DFT results

PBE gives V₂MnO₆ (space group C2/m, #12) a shortest V–X distance (X in the first shell) of 1.657 Å and a largest V–ligand distance in the first coordination shell of 2.073 Å.
r2SCAN predicts that TaNbV2O10 (space group Pm) (+2.4% biaxial strain in the (100) plane) (remark: doubtful: two programs disagree under PBEsol) has a shortest V–X distance (X in the first shell) of 1.597 Å.